Simulation summary

Task: estimate the PBE+D3(BJ) result for a neutral selenium vacancy defect (Vac_Se) in 1T-PtSe2 (+1.6% biaxial strain in the (0001) plane, 27-atom supercell).
Answer: average nearest-neighbor outward relaxation at the defect site 0.036 Å and largest displacement of a host atom 0.125 Å

Q: What does MS2 give for Ta2YLaO8 (space group No. 3) (remark: doubtful: it includes the strain energy of another functional's geometry)?
A: The ΔEf is -3.40 eV atom⁻¹.

Q: What does HSE03 give for a neutral sulfur vacancy defect (Vac_S) (site 3 of 3) in Zn3CdS3Se (space group No. 8) (+1.6% biaxial strain in the (001) plane of the ordered structure, 32-atom supercell)?
A: The calculated widest DOS gap near the Fermi level EF is 1.894 eV and the calculated energy gap between occupied and unoccupied states is 1.894 eV.

Task: estimate the GGA-PBE result for the (110) surface plane of orthorhombic tridymite (SiO2) (space group No. 20) (4.4 Å thick film) (remark: doubtful: it includes the strain energy of another functional's geometry).
Answer: surface energy per unit area 0.54 J/m^2
As measured, SiO2 (phase not stated) has a mean surface energy of 0.287 J/m².

Q: What does HSE06@PBE give for Mg2CaSb2 (0001) (space group No. 164) (7.6 Å thick film)?
A: The valence band maximum below the vacuum level is 4.37 eV.

Q: What does GGA-PBEsol give for a thin (11-20)-oriented layer of GeTe (t ≈ 10 Å, outermost Ge atoms replaced with Sn)?
A: The average nearest-neighbor distance ⟨dNN⟩ is 2.829 Å, the thickness between the outermost atoms is 8.325 Å and the first-neighbor distance from a substitutional site to the film's host atoms is 2.868 Å.

Task: estimate the LDA+SOC result for Zr2N (space group No. 136).
Answer: average DOS within approximately ±0.4 eV of the Fermi level 0.539 states/eV per atom

Q: What does r2SCAN meta-GGA give for Ta2HfC3 (010) (space group No. 71) (9.0 Å thick film)?
A: The average DOS within approximately ±0.2 eV of the Fermi level is 0.192 states/eV per atom.